DFT results

hexagonal niobium diboride | GGA-PBE | electronic DOS in a window of about ±0.4 eV centered on the Fermi energy: 0.316 states/eV per atom
B27 titanium monosilicide, point defect Mg_Ti, 25% Mg | GGA-PBEsol | electronic DOS in a window of about ±0.4 eV centered on the Fermi energy: 0.553 states/eV per atom
LaRu₃B₂ (space group P6/mmm), point defect Y_La, 16.7% Y | LDA | electronic DOS in a window of about ±0.4 eV centered on the Fermi energy: 0.727 states/eV per atom
NbMoS2Se2 (space group P-6m2), neutral Mo vacancy, 24-atom cell | GFN1-xTB (tight binding) (remark: doubtful: it relaxed to a cell whose proportions differ from the given one's by over 8%) | electronic DOS in a window of about ±0.4 eV centered on the Fermi energy: 0.829 states/eV per atom
NiAl7 (space group P-1) | r²SCAN | electronic DOS in a window of about ±0.4 eV centered on the Fermi energy: 0.403 states/eV per atom
TiTa2NbAl12 (space group Pmmm), neutral Nb-on-Al antisite (site 5 of 6), 32-atom cell | GGA-PBE | electronic DOS in a window of about ±0.4 eV centered on the Fermi energy: 0.312 states/eV per atom
Ca2Cu6P5 (space group Fmmm), Hf substituting for Ca, 1 in 4 | r²SCAN | electronic DOS in a window of about ±0.4 eV centered on the Fermi energy: 0.177 states/eV per atom
TiMoN₂ (space group P3m1), point defect V_Mo× (site 1 of 2), 32-atom cell | GGA-PBEsol | electronic DOS in a window of about ±0.4 eV centered on the Fermi energy: 0.460 states/eV per atom
LaPt₂Si₂ (space group I4/mmm), point defect Cᵢ×, 25-atom cell | GGA-PBEsol | electronic DOS in a window of about ±0.4 eV centered on the Fermi energy: 0.414 states/eV per atom
ReFeAs (space group P6̄2m), point defect Sn_As (3-fold site), 1 in 9 | GGA-PBE | electronic DOS in a window of about ±0.4 eV centered on the Fermi energy: 0.882 states/eV per atom | spin polarization P close to the Fermi level: 0.85 % | net spin magnetization integrated over the cell: 2.492 Bohr magnetons | largest single-site spin moment (m_max): 0.444 Bohr magnetons
LuPdIn (space group P6̄2m) | r²SCAN+SOC | electronic DOS in a window of about ±0.4 eV centered on the Fermi energy: 0.528 states/eV per atom
TiZrCN (space group P4mm), point defect Cl_C (next to 5 Ti and 1 Zr), 1 in 8 | LDA | electronic DOS in a window of about ±0.4 eV centered on the Fermi energy: 0.337 states/eV per atom
Cu₆SeS₅ (space group P3m1), point defect V_Cu× (site 1 of 6), 36-atom cell | GGA-PBEsol | electronic DOS in a window of about ±0.4 eV centered on the Fermi energy: 0.364 states/eV per atom
HfTiN₂ (space group P4/mmm) | PW91 | electronic DOS in a window of about ±0.4 eV centered on the Fermi energy: 0.415 states/eV per atom
CoNiGeSi₃ (space group R3m), point defect Pt_Ni, 1 in 4 | GGA-PBE | electronic DOS in a window of about ±0.4 eV centered on the Fermi energy: 0.242 states/eV per atom
SnSiS₂TeSe, nanosheet | GGA-PBE | electronic DOS in a window of about ±0.4 eV centered on the Fermi energy: 0.199 states/eV per atom
W4NbMoC6 (space group Cm) | SCAN | electronic DOS in a window of about ±0.4 eV centered on the Fermi energy: 0.275 states/eV per atom
NbWMo2S8 (space group P-6m2) | GFN1-xTB (tight binding) | electronic DOS in a window of about ±0.4 eV centered on the Fermi energy: 0.245 states/eV per atom
Li₅Sn₂ (space group R3̄m), point defect V_Li× (next to 5 Li and 3 Sn), 28-atom cell | PBE+D3(BJ) | electronic DOS in a window of about ±0.4 eV centered on the Fermi energy: 0.187 states/eV per atom
osbornite (titanium nitride) | r²SCAN | electronic DOS in a window of about ±0.4 eV centered on the Fermi energy: 0.385 states/eV per atom
SnTe2 (space group I41/amd) | LDA | electronic DOS in a window of about ±0.4 eV centered on the Fermi energy: 0.595 states/eV per atom
C15 CaAl₂ (space group Fd3̄m), point defect Zn_Al, 1 in 16 | TPSS | electronic DOS in a window of about ±0.4 eV centered on the Fermi energy: 0.522 states/eV per atom
ZrSnS₂Se₂ (space group Pm) | r²SCAN+rVV10 (remark: doubtful) | electronic DOS in a window of about ±0.4 eV centered on the Fermi energy: 0.123 states/eV per atom
Ru₃Ti₂Al (space group P3̄m1) | WC | electronic DOS in a window of about ±0.4 eV centered on the Fermi energy: 0.452 states/eV per atom